{"formula": "NbRuSi", "sg": "I4mm", "xc": "PET-OMat-S (machine-learned potential)", "single-crystal elastic constant C44 [GPa]": 66.71, "isotropic Poisson ratio (VRH)": 0.327, "aggregate compressional wave velocity V_P [km s⁻¹]": 6.091, "transverse wave speed c_T in a polycrystalline solid [km s⁻¹]": 3.090, "Debye temperature Θ_D from the average sound velocity [K]": 421.4}
{"formula": "Al2PSb", "sg": "Pmn21", "xc": "PET-OMAD-S (machine-learned potential)", "volume [Å^3/atom]": 24}